DFT results

Crystal & Space group & Case & Method & ΔE$_{RPBE}$ vs. competing-phase mixture [meV per atom] \\
\hline
orthorhombic BeB$_2$C$_2$ & Pmmn & compare: mixture & RPBE against the same mixture & 23 \\
hexagonal NaTiO(BO$_3$) & P-6c2 & compare: mixture & RPBE against the same mixture & 28 \\
orthorhombic Li$_4$Fe$_2$Ti$_2$O$_9$ & Cmmm & compare: mixture & RPBE against the same mixture & 55 \\
tetragonal Al$_3$B$_2$P$_3$O$_{12}$(PO$_4$)$_2$ & I-4 & compare: mixture & RPBE against the same mixture & 16 \\
tetragonal HoNiSb$_2$ & P4/nmm & compare: mixture & RPBE against the same mixture & 28 \\
Pa2Ru2Sn & P4/mbm & compare: mixture & RPBE against the same mixture & -29 \\
hexagonal PdCuSn & P6$_3$/mmc & compare: mixture & RPBE against the same mixture & 135 \\
Ba3Ho2O6 & R-3c & compare: mixture & RPBE against the same mixture & 15 \\